{"formula": "AlIn3As3Sb", "sg": "Pmm2", "case": "phosphorus atom occupying an antimony lattice site (P_{Sb}), 1 out of 4", "xc": "vdW-DF2", "remark": "doubtful: it includes the strain energy of another functional's geometry", "substitutional energy [eV]": -0.5}
{"formula": "tritin octafluoride", "sg": "P2_1/c", "case": "arsenic atom occupying a tin lattice site (As_{Sn}) (6-fold site), 1 out of 12", "xc": "r2SCAN+rVV10", "net spin magnetic moment per cell [μ_B]": 1}
{"formula": "Hf5S6Se4", "sg": "C2/m", "case": "two-dimensional (2D) nanosheet, 1-layer-thick film", "xc": "rVV10", "cleaving energy [J/m^2]": 0.4}
{"formula": "MnWO4", "sg": "P-1", "case": "neutral W vacancy, 36-atom cell", "xc": "HISS", "net spin magnetic moment per cell [μ_B]": 2, "largest local spin magnetic moment μ_spin [μ_B]": 4.508}
{"formula": "Sn2AlZr5", "sg": "C2/c", "xc": "MS-B86bl", "density of states within about 0.4 eV of the Fermi energy [states/eV per atom]": 0.942}
{"formula": "SnTiScN", "sg": "P6_3mc", "case": "neutral antisite titanium on the tin sublattice (Ti_{Sn}), simulation box of 32 atoms", "xc": "GGA-PBEsol", "density of states within about 0.4 eV of the Fermi energy [states/eV per atom]": 0.575}
{"formula": "Ba2CuN2", "sg": "I4/mmm", "case": "neutral Cu vacancy, 25-atom cell", "xc": "HISS", "density of states within about 0.4 eV of the Fermi energy [states/eV per atom]": 0.466}
{"formula": "Cu3Ag", "sg": "R-3m", "case": "(11-20) surface, film 5.3 angstroms in thickness", "xc": "r2SCAN meta-GGA", "density of states within about 0.2 eV of the Fermi energy [states/eV per atom]": 0.338}